DFT results

PdPt₇Bi₂As₂ (I4/mmm, #139) by r2SCAN → states at the Fermi level 0.55 per eV per atom